Calculated properties

When the (100) surface of CdZn4Se5 (I-4m2) (8.1 Å film) is calculated with DFT (PBEsol), the ionization potential is 5.63 eV.

We ran DFT (PBE) on the (11-20) surface of InGaSb2 (P3m1) (9.1 Å film) and found that its electron affinity is 3.82 eV.

When the (010) surface of ZrPtSi2 (Pmn21) (11.5 Å film) is calculated with optB86b-vdW, the work function is 3.87 eV.

We ran DFT (PBEsol) on the (1 1 1) L12 TiZn3 surface (4.5-Å-thick slab) and found that its surface energy is 1.44 J/m².

We ran AM05 on Ca2CdGe (Fmmm) and found that its density of states within about 0.4 eV of the Fermi level is 0.401 states/eV per atom.

When Ni substituting for Co (next to 4 Co) in Co23B6 (Fm-3m) (1 in 23) is calculated with DFT (PBEsol), the substitution energy is 0.26 eV.

We ran DFT (PBEsol) on the (1 0 0) CrCS surface (Pmn21) (5.8-Å-thick slab) (remark: doubtful: the cells may differ in a second way, such as a distortion that only some of them made, so their differences needn't come from the stated change) and found that its density of states within about 0.2 eV of the Fermi level is 0.321 states/eV per atom, its spin polarisation near the Fermi level is 44.67 % and its largest spin moment on one atom is 1.409 μB.

When the (0 1 0) Be3Zn3S4Se2 surface (Cm) (5.6-Å-thick slab) is calculated with HSE06@PBE, the calculated smallest direct gap is 3.344 eV.